Calculated properties

the (121) PdSe surface (space group P4_2/m, No. 84) (terminated by Se over Se and Pd) was studied in r2SCAN meta-GGA, where its directionally averaged tensile surface stress equals 0.3 N/m.
Within r2SCAN meta-GGA, the (001) C3N2Zr8 surface (space group C2/m, No. 12) (terminated by a half layer of C over 4 Zr) is found to have a directionally averaged tensile surface stress of 1.2 N/m.
Within r2SCAN+rVV10, the (10-1) NbS4 surface (space group C2/c, No. 15) (terminated by S over 2 S and S) is found to have a directionally averaged tensile surface stress of 0.1 N/m.
The (100) surface of GdRhSi (space group Pnma) (ending in half a plane of Gd over half a plane of Gd and Rh) was studied in r2SCAN meta-GGA, where its directionally averaged tensile surface stress equals 1.6 N/m.
the (100) cubic Laves phase Mg2Th surface (terminated by a half layer of Mg over Th) was studied in r2SCAN meta-GGA, where its directionally averaged tensile surface stress equals 0.6 N/m.
Within r2SCAN meta-GGA, the (001) AgAsNa2 surface (space group Cmcm, No. 63) (terminated by a half layer of Na2As over Ag) is found to have a directionally averaged tensile surface stress of 0.3 N/m.
the (110) rock salt NdP surface (terminated by NdP over NdP) was studied in r2SCAN meta-GGA, where its directionally averaged tensile surface stress equals 1.0 N/m.
the (111) B6Ho surface (space group Pm-3m, No. 221) (terminated by 3 B over Ho) was studied in r2SCAN meta-GGA, where its directionally averaged tensile surface stress equals 0.8 N/m.
Within r2SCAN+rVV10, the (001) Ag4Sb4Sr3 surface (space group Immm, No. 71) (terminated by a half layer of SrSb2 over Sr) is found to have a directionally averaged tensile surface stress of 0.8 N/m.
The (111) surface of AsTe (space group Fm-3m) (ending in half a plane of As over Te) was studied in r2SCAN+rVV10, where its directionally averaged tensile surface stress equals 0.8 N/m.
Within r2SCAN meta-GGA, the (110) Fe2Se2Tl surface (space group Cmcm, No. 63) (terminated by Se over Tl) is found to have a directionally averaged tensile surface stress of 0.6 N/m.
Within r2SCAN meta-GGA, the (210) surface of La2InGe2 (space group P4/mbm) (ending in half a plane of In over Ge) is found to have a directionally averaged tensile surface stress of 0.8 N/m.
Within r2SCAN meta-GGA, the (010) Co4Ir5 surface (space group Immm, No. 71) (terminated by Ir (out of Co2Ir) over 2 Co (out of Co2Ir), 3 Ir, Co2Ir, Co2Ir and 3 Ir) is found to have a directionally averaged tensile surface stress of 1.7 N/m.
the (20-1) PtSe7Ta2 surface (space group C2/m, No. 12) (terminated by Se (out of TaSe) over a half layer of Se, Ta, Se, a half layer of Se, Pt, Se, Se, Ta (out of TaSe) and Se) was studied in r2SCAN+rVV10, where its directionally averaged tensile surface stress equals 0.4 N/m.
the (10-10) MgZn2-type Al2Hf surface (terminated by a half layer of Al over 2 Al and Hf2Al) was studied in r2SCAN meta-GGA, where its directionally averaged tensile surface stress equals 2.1 N/m.
the (0001) Al2Si2Tb surface (space group P-3m1, No. 164) (terminated by Al over Si) was studied in r2SCAN meta-GGA, where its directionally averaged tensile surface stress equals 1.5 N/m.
the (0001) CaO6RuZr surface (space group P-31c, No. 163) (terminated by a half layer of Ca over 3 O) was studied in r2SCAN meta-GGA, where its directionally averaged tensile surface stress equals -2.1 N/m.
Within r2SCAN meta-GGA, the (10-10) surface of Ti2N2S (space group P63/mmc) (ending in half a plane of S over TiN) is found to have a directionally averaged tensile surface stress of 2.5 N/m.
Within r2SCAN+rVV10, the (201) surface of K2Te3 (space group Pnma) (ending in 2 Te over Te) is found to have a directionally averaged tensile surface stress of 0.1 N/m.
Within r2SCAN meta-GGA, the (100) CoIn5Sm surface (space group P4/mmm, No. 123) (terminated by a half layer of In over SmCoIn2) is found to have a directionally averaged tensile surface stress of 1.7 N/m.
Within r2SCAN meta-GGA, the (110) CTa2Zr surface (space group Cmmm, No. 65) (terminated by a half layer of Zr over Ta) is found to have a directionally averaged tensile surface stress of 1.4 N/m.
the (10-11) Ru3W surface (space group P6_3/mmc, No. 194) (terminated by WRu over 2 Ru) was studied in r2SCAN meta-GGA, where its directionally averaged tensile surface stress equals 2.7 N/m.
The (101) surface of CoNiSi4 (space group P4/mmm) (ending in 2 Si over CoNi) was studied in r2SCAN meta-GGA, where its directionally averaged tensile surface stress equals 0.5 N/m.
Within r2SCAN+rVV10, the (110) I3La3Pb surface (space group I4_132, No. 214) (terminated by a half layer of La2I4 over I3La3Pb) is found to have a directionally averaged tensile surface stress of 0.2 N/m.
Within r2SCAN meta-GGA, the (001) surface of Mn5Ga2B2 (space group Cmce) (ending in half a plane of MnGa2 over B) is found to have a directionally averaged tensile surface stress of 1.2 N/m.
Within r2SCAN meta-GGA, the (110) O6Rh2Te surface (space group P4_2/mnm, No. 136) (terminated by 3 O over Rh4Te2O6) is found to have a directionally averaged tensile surface stress of 0.3 N/m.
the (010) Cd4STe3 surface (space group Pmn2_1, No. 31) (terminated by Cd over Te) was studied in r2SCAN+rVV10, where its directionally averaged tensile surface stress equals 0.0 N/m.
Within r2SCAN meta-GGA, the (001) surface of La2Au (space group Pnma) (ending in La over LaAu) is found to have a directionally averaged tensile surface stress of 0.8 N/m.
the (001) Ba4OSn2 surface (space group P2_1/m, No. 11) (terminated by 2 Ba over Sn) was studied in r2SCAN meta-GGA, where its directionally averaged tensile surface stress equals 0.7 N/m.
Within r2SCAN meta-GGA, the (110) rock salt AsTm surface (terminated by AsTm over AsTm) is found to have a directionally averaged tensile surface stress of 1.0 N/m.
Within r2SCAN meta-GGA, the (011) AlCoFe2 surface (space group Immm, No. 71) (terminated by a half layer of Al over Fe) is found to have a directionally averaged tensile surface stress of 2.4 N/m.
the (100) CdNi4Yb surface (space group F-43m, No. 216) (terminated by a half layer of Yb over 2 Ni) was studied in r2SCAN meta-GGA, where its directionally averaged tensile surface stress equals 1.5 N/m.